Ge1 Si1 Sn1 [No. 156], neutral interstitial Cu (Cu_i), cell size N_atoms = 24 by DFT (r2SCAN) => near-Fermi-level density of states (DOS, window half-width ≈ 0.4 eV) 0.114 states/eV per atom